Crystal  Space group  Theory  Volume [Å³/atom]
AgGeSiP3  Cm  DFT (r2SCAN)  20.1
Zn2GaGeSiAs5  C2221  r2SCAN+rVV10  21.9
Zr2CN  R-3m  DFT (r2SCAN)  12.6
MgAl3GeAsTe2  P21  hybrid DFT (HSE06)  27.2